Computed values

As7 B1 Ga6 (space group #160); MACE-MPA-0 (machine-learned potential); cell volume per atom 22 Å³ per atom
P1 Se1 V1 (space group #71); HSE06 hybrid DFT; maximum local spin moment 1.181 μ_B
Mn1 Ni6 Rh1 (space group #69); r2SCAN meta-GGA; net spin moment 1.1 μB per atom
As2 S2 Se1 (space group #166), ε_biax = -0.75% in the (0001) plane; r2SCAN+D3(BJ); electron effective mass m* 0.17 m_e
Y3SiN (space group Pm-3m); SevenNet-l3i5 (machine-learned potential); isotropic aggregate VP 5.105 km/s; speed of sound (shear waves, polycrystal) 2.901 km/s; ΘD (elastic) 347.2 K
Zn2SnTe3 (space group P-3m1); DFT (PBEsol) (remark: without LO-TO splitting); highest Γ-point phonon frequency 147 cm^-1
Al1 Cd1 Hf1 Pd1 (space group #216); HSE06 hybrid DFT; density of electronic states g(E) within roughly 0.2 eV on either side of the Fermi level 0.303 states/eV per atom; average band velocity magnitude at EF 7.888 10⁵ m/s; shear modulus (VRH average) 22.61 GPa; Young's modulus E in the Hill approximation 64.11 GPa; elastic tensor component C11 138.9 GPa; elastic tensor component C12 124.9 GPa
Ba2 Co1 O2 S2 Zn1 (space group #156), ε_biax = +1.2% in the (0001) plane; HSEsol; calculated VBM–CBM gap 2.8 eV
Br6 Li2 Pd1 (space group #148); r2SCAN+D3(BJ); elastic tensor component C13 9.07 GPa; elastic tensor component C33 23.79 GPa; elastic tensor component C44 6.42 GPa; Poisson's ratio (Hill) 0.263
Li2 Se1 Te3 V2 (space group #156), under 4 GPa pressure; DFT (PBEsol); cell volume per atom 19 Å³ per atom
F3 V1 (space group #221), parallel spin alignment; DFT (PBEsol); lattice constant a 3.837 Å; density ρ 3.173 g/cm³; mean distance to the closest neighbouring atom 1.918 Å [lab value: F3 V1 (hexagonal, R-3c): density = 3.363 g/cm³]
YNaPb2S4 (space group P2/m); SCAN+rVV10; hole effective mass (harmonic mean over directions) 0.391 m_e
SrCu2O2 (space group I41/amd), +1% biaxial strain in the (001) plane; AM05; calculated VBM–CBM gap 1.8 eV [lab value: unstrained SrCu2O2 (tetragonal, I41/amd): band gap = 3.3 eV (direct)]
Al2 As3 Ga2 P1 (space group #156); HSE06 hybrid DFT; lattice constant a 3.972 Å; c-axis lattice parameter 13.06 Å; density ρ 4.180 g/cm³; mean distance to the closest neighbouring atom 2.425 Å; shortest P–neighbor distance in the first coordination shell 2.383 Å; first-shell P bond distance (max.) 2.409 Å
Hf3Nb3Ir2 (space group Pmm2); DFT (PBEsol) (remark: without LO-TO splitting); highest Γ-point phonon frequency 285 cm^-1
Na2 Se3 Si1 (space group #36); DFT (PBEsol); cell volume per atom 28 Å³ per atom